Task: estimate the RPBE//rev-vdW-DF2 result for the elementary step CH₃C(C)CHC(CH₂)CH₂* + * → CH₃C(C)CC(CH₂)CH₂* + H* on Ru(101̄5) (remark: not checked against measurements).
Answer: ΔrE for separately adsorbed species 0.15 eV

Task: estimate the r²SCAN+rVV10//rev-vdW-DF2 result for the elementary step MoN(CO)₂* + * → Mo(CO)₂* + N* on Mo(110) (remark: this method puts whole depositions too far uphill).
Answer: ΔrE for separately adsorbed species 0.16 eV